Computed values

We ran DFT (PBE) on Ga$_{2}$Hg$_{2}$Mn (Fmmm, No. 69) (remark: not the ground state; doubtful: it includes the strain energy of another functional's geometry) and found that its formation energy from the elements is 0.1 eV/atom. We ran DFT (r2SCAN) on Zn$_{2}$Mg$_{5}$O$_{7}$ (C2/m, No. 12) (+4.5% strain along [010], no Poisson relaxation) and found that its harmonic average of the effective mass of holes over crystal directions is 2.157 m₀, its strain energy per atom is 14.57 meV per atom and its uniaxial tensile stress (negative in compression) is 10.05 GPa. When AlScCu$_{2}$O$_{4}$ (C2/m, No. 12) is calculated with DFT (PBE), the computed E$_{g}$^dir is 1.954 eV. We ran rev-vdW-DF2 on ReMoSe$_{4}$ (P$\bar{6}$m2, No. 187) and found that its average DOS within approximately ±0.2 eV of the Fermi level is 0.613 states/eV per atom. We ran DFT (PBEsol) on Cs2K3AgO2Te (P-4m2) and found that its formation energy from the elements is -1.0 eV/atom. We ran DFT (PBEsol) on Al$_{2}$GaInP$_{4}$ (R3m, No. 160) ((10$\bar{1}$0)-plane biaxial strain: -0.75%) and found that its strain energy per atom is 1.258 meV per atom and its ⟨σ$_{∥}$⟩ (tension positive) is -1.208 GPa. When NbO2 (Fm-3m) is calculated with AM05 (remark: doubtful: it includes the strain energy of another functional's geometry), the formation energy from the elements is -2.3 eV/atom. Experimentally, NbO2 (I41/a) has a formation enthalpy of -812 kJ/mol, or -2.81 eV/atom (298 K). We ran GW (G0W0@PBEsol) on 2H-carborundum and found that its computed E$_{g}$^dir is 4.953 eV. Experiment gives SiC (3C, F-43m) a smallest direct gap of 6.0 eV (298 K).